With HSE03, we obtain for a (010)-oriented film of Sc$_{3}$Sb$_{2}$Te (about 12 Å thick ({110} on the underlying cubic axes), with Bi for the outermost Sb) a calculated band gap of 0.00 eV. With MS1, we obtain for Ca4Pt2Pd (space group R-3m) a calculated band gap of 0.00 eV. With PBEsol, we obtain for a (11$\bar{2}$0)-oriented film of LaAuAs (about 9 Å thick (on the ordered crystal's own axes), with Ni for the outermost Au) a calculated band gap of 0.00 eV. With LDA, we obtain for a (100)-oriented film of CrCo$_{5}$ (about 7 Å thick ({110} on the underlying cubic axes)) (remark: doubtful) a calculated band gap of 0.00 eV. Calculations on monoclinic La$_{6}$C$_{2}$N(010) (space group C2/m, No. 12) (3.6 Å film) with vdW-DF-C09 yield a calculated band gap of 0.00 eV. With r2SCAN, we obtain for rhombohedral IrCo$_{2}$AgAl$_{4}$(11$\bar{2}$0) (space group R$\bar{3}$m, No. 166) (10.4 Å film) a calculated band gap of 0.00 eV. Calculations on monoclinic SnGeIn$_{4}$Te$_{8}$ (space group C2/m, No. 12) with HSE06 (remark: doubtful: the cells may differ in a second way, such as a distortion that only some of them made, so their differences needn't come from the stated change) yield a calculated band gap of 0.00 eV. Calculations on a (100)-oriented film of Sc$_{4}$TiAs$_{5}$ (about 8 Å thick ({310} on the underlying cubic axes), with Mg for the outermost Sc) with PBEsol+DMFT yield a calculated band gap of 0.00 eV. Calculations on the (001) surface of HfCrAl4 (space group Pmma) (6.6 Å film) with r2SCAN yield a calculated band gap of 0.00 eV. With HISS, we obtain for the (10-10) surface of Ti2CoGa3 (space group P63/mmc) (8.7 Å film) a calculated band gap of 0.00 eV. Calculations on hexagonal vanadium disilicide with v2-sregTM yield a calculated band gap of 0.00 eV. When it is measured, the band gap is 0 eV (a metal, no gap). Calculations on half-Heusler LiGaSi with HISS yield a calculated band gap of 0.77 eV. With HSE06, we obtain for monoclinic Ba$_{2}$Mg$_{6}$In(100) (space group C2/m, No. 12) (5.3 Å film) a calculated band gap of 0.00 eV. With r2SCAN, we obtain for the (110) surface of rock-salt InAs (space group Fm-3m) (12.0 Å film) a calculated band gap of 0.00 eV. In the lab, bulk InAs (cubic, F-43m) shows a band gap of 0.35 eV (293 K). Calculations on a (100)-oriented film of Sc$_{2}$PdSi$_{2}$ (about 13 Å thick (on the ordered crystal's own axes)) with HISS yield a calculated band gap of 0.00 eV. Calculations on tetragonal Ca$_{5}$Ag$_{4}$Zn(110) (space group P4/mmm, No. 123) (10.3 Å film) with PBEsol yield a calculated band gap of 0.00 eV. With HSE06, we obtain for monoclinic Au$_{3}$In$_{2}$Sn(010) (space group P2$_{1}$/m, No. 11) (3.8 Å film) a calculated band gap of 0.00 eV. With vdW-DF-C09, we obtain for the (010) surface of HgZnS2 (space group Pmc21) (20.7 Å film) a calculated band gap of 1.04 eV. Calculations on orthorhombic Zr$_{4}$V$_{8}$W$_{4}$C$_{7}$N (space group Fmm2, No. 42) with HSE06 yield a calculated band gap of 0.00 eV. With PBEsol+D3(BJ), we obtain for rhombohedral CdGaAsS(11$\bar{2}$0) (space group R3m, No. 160) (16.2 Å film) a calculated band gap of 1.03 eV. With HSE06, we obtain for orthorhombic Ge$_{3}$Se$_{2}$S (space group Amm2, No. 38) a calculated band gap of 0.00 eV. With LDA, we obtain for hexagonal GaAl$_{2}$C(10$\bar{1}$0) (space group P6$_{3}$/mmc, No. 194) (7.9 Å film) a calculated band gap of 0.00 eV. With SG4, we obtain for a (100)-oriented film of Ta$_{7}$Mo (about 9 Å thick ({110} on the underlying cubic axes), with W for the outermost Mo) a calculated band gap of 0.00 eV. Calculations on rhombohedral Hf$_{3}$NbN$_{4}$(11$\bar{2}$0) (space group R$\bar{3}$m, No. 166) (4.7 Å film) with HISS yield a calculated band gap of 0.00 eV. With PBEsol, we obtain for hexagonal Fr$_{3}$OI(10$\bar{1}$0) (space group P6$_{3}$/mmc, No. 194) (14.1 Å film) a calculated band gap of 1.51 eV. Calculations on cubic Ni$_{2}$As(111) (space group Fm$\bar{3}$m, No. 225) (12.5 Å film) with r2SCAN+rVV10 yield a calculated band gap of 0.00 eV. With PBEsol, we obtain for hexagonal BaSrMg$_{12}$Zn$_{8}$ (space group P$\bar{6}$m2, No. 187) a calculated band gap of 0.00 eV. With HSE12, we obtain for monoclinic Y$_{3}$Sc$_{2}$InN$_{6}$(100) (space group C2/m, No. 12) (5.0 Å film) a calculated band gap of 0.43 eV. Calculations on tetragonal LaZnPO(101) (space group P4/nmm, No. 129) (3.6 Å film) with AM05 yield a calculated band gap of 1.80 eV. Experimentally, bulk LaZnPO (P4/nmm) has a band gap of 1.5 eV (approximate). With PBEsol, we obtain for monoclinic Ba$_{2}$AuS$_{2}$Cl (space group C2/m, No. 12) (remark: doubtful: the cells may differ in a second way, such as a distortion that only some of them made, so their differences needn't come from the stated change) a calculated band gap of 2.37 eV. With HSE06, we obtain for a (10$\bar{1}$0)-oriented film of Ca$_{2}$Pd$_{4}$InSn (about 8 Å thick, with Mg for the outermost Ca) a calculated band gap of 0.00 eV. Calculations on rhombohedral Cu$_{2}$Sb$_{3}$(10$\bar{1}$0) (space group R$\bar{3}$c, No. 167) (8.1 Å film) with HISS yield a calculated band gap of 0.00 eV.